First-principles data

With DFT-PBEsol, we obtain for NaTi<sub>2</sub>Cl<sub>6</sub> [P-31m] (remark: doubtful: it relaxed to a cell whose proportions differ from the given one's by over 8%) a maximum spin magnetic moment on a single atom of 1.174 μ_B.
Calculations on Se<sub>Te</sub><sup>0</sup> in Sc<sub>2</sub>TeSe [P-6m2] (simulation box of 48 atoms) with HSE12 yield a density of states N(E) averaged over approximately E<sub>F</sub> ± 0.4 eV of 0.428 states/eV per atom.
Calculations on Ag<sub>2</sub>In(101) [I4<sub>1</sub>/amd] (8.2 Å thick layer) with DFT-PBEsol yield a surface energy σ of 0.96 J/m^2.
Calculations on Ti<sub>4</sub>FeNi(010) [Cmmm] (14.3 Å thick layer) with DFT (LDA) yield a density of states N(E) averaged over approximately E<sub>F</sub> ± 0.2 eV of 1.551 states/eV per atom and a maximum spin magnetic moment on a single atom of 0.000 μ_B.
Calculations on LaAu<sub>3</sub>Al<sub>3</sub>(010) [Pmmn] (10.6 Å thick layer) with HSE12 yield a density of states N(E) averaged over approximately E<sub>F</sub> ± 0.2 eV of 0.346 states/eV per atom.
Calculations on the (110) surface of Y2PdAg [P4/mmm] (9.9 Å film) with HISS yield a calculated energy gap of 0.00 eV.
Calculations on CaIn<sub>2</sub>PbBr<sub>6</sub> [R3] with DFT-PBEsol (remark: doubtful) yield a conduction-band effective mass of 1.31 mₑ.
Calculations on HgZnSSe [R3m] with DFT (LDA) yield a calculated energy gap of 0.00 eV.
With SevenNet-0 (machine-learned potential), we obtain for NbW<sub>3</sub>Co<sub>2</sub>Ni<sub>2</sub>Ge<sub>4</sub> [Pm] an average volume per atom of 13.9 Å^3/atom.
Calculations on Ga<sub>i</sub><sup>0</sup> in SrPt<sub>2</sub>GaGe [P4/nmm] (simulation box of 30 atoms) with r²SCAN+SOC yield a density of states N(E) averaged over approximately E<sub>F</sub> ± 0.4 eV of 0.431 states/eV per atom.
Calculations on Hf<sub>4</sub>NbN<sub>5</sub>(001) [I4/m] (6.7 Å thick layer) with DFT-PBEsol yield a surface energy σ of 1.66 J/m^2.
Calculations on V<sub>Ta</sub><sup>0</sup> in Ta<sub>4</sub>CoAl [P4/mcc] (simulation box of 24 atoms) with DFT-r2SCAN yield a largest host-atom relaxation distance of 0.411 Å.
With DFT-HSE06, we obtain for V<sub>La</sub><sup>0</sup> (site 3 of 5) in MgLa<sub>14</sub>Bi [P4/mmm] (simulation box of 32 atoms) a density of states N(E) averaged over approximately E<sub>F</sub> ± 0.4 eV of 1.167 states/eV per atom.
With rev-vdW-DF2, we obtain for V<sub>Ge</sub><sup>0</sup> (5-fold site) in Ir<sub>5</sub>Ge<sub>7</sub> [I4mm] (simulation box of 36 atoms) a density of states N(E) averaged over approximately E<sub>F</sub> ± 0.4 eV of 0.368 states/eV per atom.
With HISS, we obtain for V<sub>O</sub><sup>0</sup> (site 3 of 8) in BaSr<sub>3</sub>Zr<sub>4</sub>O<sub>12</sub> [Pm] (simulation box of 40 atoms) a calculated maximum bandgap in the neighbourhood of the Fermi energy of 4.233 eV and a calculated highest occupied to lowest unoccupied eigenvalue gap of 1.678 eV.
With DFT-r2SCAN, we obtain for As substituting for Sb (site 1 of 2) in Sc8SnSb5 [I-4] (1 in 10) a density of states N(E) averaged over approximately E<sub>F</sub> ± 0.4 eV of 0.910 states/eV per atom.